Simulation summary

tetragonal LaMg₄Pd₂ (P4₂/mnm) by r²SCAN → volume 21.4 Å³/atom
α-Cu₃V₂O₈ by r²SCAN+U+rVV10 → energy of formation -1.62 eV/atom
rhombohedral Ba₃La₄O₉ (R3), substitutional Sr impurity at the La site (Sr_La) by the study of a defect (r²SCAN, against HSE06's band edges, with one trapped carrier's self-interaction removed) → defect's formation energy in mid-gap, under the growth that favours it -0.37 eV
monoclinic K₂SiS₃ (C2/m) by HSE06 → volume 28.0 Å³/atom
tetragonal CdGa₄Sb₄S (I4̄) by r²SCAN → volume 28.1 Å³/atom
LiIrO3 (R3c) by r²SCAN → net moment 0.00 μB/atom
tetragonal Tl₂AsSe (P4/mmm), (111) facet by r²SCAN → surface energy 0.22 J/m2
Zn2GaAsN4 (Pmn21) by r²SCAN → bulk modulus 179 GPa
monoclinic U₂Ir (C2/m) by r²SCAN → density 18.77 g/cm³, energy above competing phases 108 meV/atom, cohesive energy 6.39 eV/atom, states at Fermi level 1.37 per eV per atom
orthorhombic HoCoGe (Pnma) by r²SCAN → density 9.47 g/cm³, energy above competing phases 10 meV/atom, states at Fermi level 0.84 per eV per atom
tetragonal NaSmO₂ (I4₁/amd) by HSE06 (remark: 4f levels left out) → theoretical least direct gap 5.28 eV
tetragonal Tl₅Al₃Se₈ (P4̄2m) by r²SCAN+rVV10 → density 6.78 g/cm³, energy above competing phases 12 meV/atom, cohesive energy 3.53 eV/atom
tetragonal LiGaPo₂ (I4̄2d) by r²SCAN+rVV10 → net moment 0.00 μB/atom
cubic Cs₁₅RbTa₈I₄₈ (F4̄3m) by r²SCAN+rVV10 → shear modulus 6 GPa, Young's modulus 16 GPa
monoclinic ordered CsSe₀.₅S₀.₅ (P2₁/c) by r²SCAN+rVV10 → bulk modulus 10 GPa
TiS2 (R3m) by r²SCAN+rVV10 → energy of formation -1.35 eV/atom; vs experiment: TiS2 (A (low-temperature solid), P-3m1): formation enthalpy = -1.4064 eV/atom (298 K)
monoclinic Sr₂Zr₃O₈ (C2/m) by HSE06 → theoretical least direct gap 5.70 eV, theoretical band gap with spin-orbit coupling 5.51 eV
hexagonal PbS₂ (P6₃mc) by vdW-DF-cx → energy of formation -0.03 eV/atom
Ca2AlO3Cl (P4/nmm) by r²SCAN+U, at the ground state's structure → estimated depth of Ce³⁺'s 5d level below the conduction band 0.81 eV
tetragonal Zr₂Be₂In (P4/mbm), (201) facet by r²SCAN → work function 4.03 eV
Bi2TiO5 (Cmc21) by GGA-PBEsol → bulk modulus 48 GPa
tetragonal Mg₂SnGeP₄ (I4̄) by r²SCAN+rVV10, without spin-orbit coupling, over all directions → mean electron mass 0.55 m_e
ZrP2O7 (Pnnm) by PBE0 → energy of formation -2.79 eV/atom
monoclinic NbTe2 (C2/m) by optB86b-vdW → net moment 0.00 μB/atom
tetragonal AgPd₃S₄ (P4₂/m) by r²SCAN → net moment 0.00 μB/atom
tetragonal AgHg₂AlSe₄ (I4̄2m) by r²SCAN → bulk modulus 54 GPa
tetragonal YZr₂N₃ (I4/mmm) by r²SCAN → adsorption energy of H by r2SCAN -0.37 eV
Ba3Zn6Si4TeO20 (C2/m), neutral Zn vacancy, Zn-rich by r²SCAN → defect formation energy 6.50 eV
monoclinic DyBiBr₆ (C2) by r²SCAN+rVV10 → shear modulus 6 GPa, Young's modulus 16 GPa
half-Heusler ZrCoBi, (110) facet, non-spin-polarized by r²SCAN → ionization energy 4.06 eV
orthorhombic YPdAg (Pmma) by r²SCAN → energy of formation -0.56 eV/atom
CsCl-type YRh by r²SCAN → net moment 0.00 μB/atom